Computed values

## aqueous [MoF6]⁻, octahedral, doublet
B3LYP-D4/C-PCM with no outer waters results
highest harmonic wavenumber: 658 cm-1